First-principles data

When the gas-phase reaction Pd(dmp)2 → Pd(dmp) + dmp (dmp: 3-dimethylaminopropyl) is calculated with PBE0-D3(BJ), the Pd-L bond length in the reactant (L = leaving ligand, bound through C) is 2.020 Å, the Pd-L bond length in the reactant (L = leaving ligand, bound through N) is 2.272 Å, the sum of Wiberg-Mayer bond orders to the leaving ligand is 0.88, the Bader charge of the leaving ligand in the reactant is -0.16 e and the electronic dissociation energy to unrelaxed fragments is 387 kJ/mol.